DFT results

| Compound | System | Method | Remark | Result |
|---|---|---|---|---|
| α-quartz SiO2 | Si interstitial, net spin 0 μB at charge +2 and 1 μB at charge +1, in a metastable form at charge +1 | DD-r2SCAN | one vibration describes it poorly; such barriers missed their lab check, and real ones can be far lower | electron capture barrier Eb (classical, CCD, initial charge state q = +2) 1.57 eV; nonradiative electron capture barrier in the Marcus approximation, charge state +2 before capture 0.78 eV |
| baddeleyite-type HfO2 | O-site Br, on the O site with 3 Hf neighbours at a mean 2.08 Å, net spin 0 μB at charge +5 and 1 μB at charge +4 | DD-r2SCAN | it has rearranged away from the named sites; a lower electronic state was found; one charge is never the lowest (negative U); an unsure charge correction; the host also self-traps holes; such barriers missed their lab check, and real ones can be far lower | classical h⁺ capture barrier (CCD curve crossing, q_initial = +4) 0.35 eV; hole capture barrier from Marcus theory (initial charge state +4) 0.28 eV |